Calculated properties

Calculations on Rb2Sr4Bi2O9F [Cm] (far pair) with r2SCAN+D4 (remark: doubtful: the cells may differ in a second way, such as a distortion that only some of them made, so their differences needn't come from the stated change) yield a pair binding energy (negative = bound) of -1.688 eV.